First-principles data

[r2SCAN meta-GGA] TaFePt6 (P4/mmm): d_NN(Pt–Pt) = 2.77 angstrom, Ta–Pt nearest-neighbor distance = 2.77 angstrom, Fe–Pt nearest-neighbor distance = 2.78 angstrom
[r2SCAN meta-GGA] CaFeB4 (Cmmm): ⟨q_Bader⟩(Ca) = 1.36 e, ⟨q_Bader⟩(Fe) = 0.52 e, ⟨q_Bader⟩(B) = -0.47 e